First-principles data

Sr3Ag2Ga7 (space group C2/m), neutral Ga vacancy (7-fold site), 36-atom cell, from the pure elements by r²SCAN+D3(BJ) → formation energy 1.19 eV
Sc4GaAl2N7 (space group Cm), neutral Sc vacancy (site 1 of 4), 28-atom cell, from the pure elements by DFT (PBEsol) (remark: doubtful) → formation energy 9.48 eV
trigonal RhAl6Ge2 (space group P31m, trigonal), point defect Rh_Ge^0, 54-atom cell, from the pure elements by OFR2 (remark: doubtful: it includes the strain energy of another functional's geometry) → formation energy -2.27 eV
rhombohedral Na2PbMnCl6 (space group R3, rhombohedral), point defect V_Na^0 (site 1 of 2), 30-atom cell, from the pure elements by DFT (PBEsol) → formation energy 3.17 eV
CeNi2Al3 (space group P6/mmm), neutral Ce vacancy, 36-atom cell, from the pure elements by DFT-LDA (remark: doubtful: it includes the strain energy of another functional's geometry) → formation energy 4.78 eV
monoclinic RbTaSBr4 (space group C2, monoclinic), point defect Rb_i^0, 28-atom cell, from the pure elements by MACE-MPA-0 (machine-learned potential) (remark: doubtful: it includes the strain energy of another functional's geometry) → formation energy -0.97 eV
rhombohedral RuCo7Si8 (space group R3, rhombohedral), point defect V_Co^0 (site 2 of 3), 32-atom cell, from the pure elements by DFT (PBEsol) → formation energy 1.56 eV
tetragonal La2AsSe (space group P4/mmm, tetragonal), point defect V_La^0 (next to 2 As and 4 Se), 32-atom cell, from the pure elements by HSE06 hybrid DFT (remark: doubtful: it includes the strain energy of another functional's geometry) → formation energy 3.04 eV
tetragonal Ti5GaSi2 (space group I4/mcm, tetragonal), point defect V_Ti^0 (11-fold site), 32-atom cell, from the pure elements by DFT (PBEsol) → formation energy 2.97 eV
Zn5SSe3Te (space group Cm), neutral Te-on-Se antisite (site 2 of 3), 30-atom cell, from the pure elements by DFT (PBEsol) → formation energy 0.69 eV
Nb4Rh (space group R-3m), neutral C interstitial, 35-atom cell, Nb-rich by vdW-DF-cx (remark: doubtful: it includes the strain energy of another functional's geometry) → formation energy -0.08 eV
tetragonal BaZn2Bi2 (space group I4/mmm, tetragonal), point defect V_Ba^0, 25-atom cell, from the pure elements by SevenNet-0 (machine-learned potential) → formation energy 2.58 eV
monoclinic Nb5SiAs2 (space group C2/c, monoclinic), point defect V_Si^0, 32-atom cell, from the pure elements by HSE06 hybrid DFT (remark: doubtful: it includes the strain energy of another functional's geometry) → formation energy 3.12 eV
rhombohedral Mg2Co3Ga (space group R-3m, rhombohedral), point defect Mg_Ga^0, 24-atom cell, from the pure elements by DFT (PBEsol) → formation energy 1.54 eV
CaSn3Se4 (space group Cmmm), neutral Sn vacancy (site 2 of 2), 32-atom cell, from the pure elements by rSCAN (remark: doubtful: it includes the strain energy of another functional's geometry) → formation energy 0.79 eV
orthorhombic NbWMo2Se8 (space group Imm2, orthorhombic), point defect V_Se^0 (site 3 of 4), 24-atom cell, from the pure elements by r²SCAN+rVV10 → formation energy 3.41 eV
orthorhombic TiCoAl (space group Cmcm, orthorhombic), point defect V_Ti^0, 36-atom cell, from the pure elements by r²SCAN+rVV10 → formation energy 3.01 eV
orthorhombic CuMn2Ge2 (space group Pmma, orthorhombic), point defect C_i^0, 30-atom cell, from the pure elements by BEEF-vdW (remark: doubtful: it includes the strain energy of another functional's geometry) → formation energy 2.14 eV
TiRhCuSn (space group F-43m), neutral Cu vacancy, 32-atom cell, from the pure elements by rev-vdW-DF2 (remark: doubtful: it includes the strain energy of another functional's geometry) → formation energy -0.22 eV
tetragonal Cs5CuO2Te (space group P4/mmm, tetragonal), point defect V_Cu^0, 36-atom cell, from the pure elements by DFT (PBEsol) → formation energy 2.14 eV
tetragonal Pd8Ge (space group I4/mmm, tetragonal), point defect V_Pd^0 (next to 2 Ge and 10 Pd), 27-atom cell, Pd-rich by HSE06 hybrid DFT (remark: doubtful: it includes the strain energy of another functional's geometry) → formation energy 0.76 eV
monoclinic Rb2Zn2OS2 (space group C2/m, monoclinic), point defect V_S^0, 28-atom cell, from the pure elements by r²SCAN+D3(BJ) → formation energy 4.05 eV
trigonal Hf2TaNb3C6 (space group P-3m1, trigonal), point defect V_Nb^0 (site 1 of 2), 36-atom cell, from the pure elements by HSE06 hybrid DFT (remark: doubtful: it includes the strain energy of another functional's geometry) → formation energy 6.56 eV
rhombohedral Zr3TiNb3N8 (space group R-3m, rhombohedral), point defect V_Zr^0, 30-atom cell, from the pure elements by DFT (PBEsol) → formation energy 4.06 eV
orthorhombic Cs3KCl4 (space group Cmmm, orthorhombic), point defect Cs_K^0, 32-atom cell, from the pure elements by r²SCAN+D3(BJ)-ATM → formation energy -0.13 eV
monoclinic PtNb2S4Se2 (space group C2/m, monoclinic), point defect V_S^0 (next to 3 Nb), 27-atom cell, from the pure elements by rVV10 → formation energy 2.00 eV
TiTaNb3 (space group P-1), neutral Ti vacancy, 30-atom cell, from the pure elements by DFT (PBEsol) → formation energy 2.95 eV
Ca2Pd4AlGe3 (space group P-4m2), neutral Pd vacancy (site 3 of 3), 30-atom cell, from the pure elements by r²SCAN+SOC (remark: doubtful: it includes the strain energy of another functional's geometry) → formation energy 1.86 eV
tetragonal Y5BSe4 (space group I4/m, tetragonal), point defect V_Y^0 (next to 2 B and 4 Se), 40-atom cell, from the pure elements by OFR2 (remark: doubtful: it includes the strain energy of another functional's geometry) → formation energy 3.10 eV
rhombohedral In6NP4As (space group R3, rhombohedral), point defect As_In^0 (site 1 of 4), 24-atom cell, from the pure elements by N12 (remark: doubtful: it includes the strain energy of another functional's geometry) → formation energy 1.51 eV
triclinic Sr3Zn3Al (space group P-1, triclinic), point defect Zn_Sr^0 (7-fold site), 28-atom cell, from the pure elements by TM (remark: doubtful: it includes the strain energy of another functional's geometry) → formation energy 1.20 eV
trigonal Ge2Si (space group P-3m1, trigonal), point defect Li_i^0, 24-atom cell, Ge-rich by MACE-MPA-0 (machine-learned potential) → formation energy -0.05 eV